First-principles data

Calculations on the reaction B2H6 → B2H6* (in which its B-H bond parts) on amorphous Si3N4 with 4.3 NH2 and 4.3 NH per nm² (1.16 nm² cell) with r2SCAN+rVV10 (remark: one patch of a glass that a learned potential made; the slab has a lower form) yield an atoms-in-molecules (AIM) charge of the reacting N atom at the transition state of -1.48 e, an atoms-in-molecules (AIM) charge of the reacting B atom at the transition state of 1.90 e and an atoms-in-molecules (AIM) charge of the reacting H atom at the transition state of -0.61 e.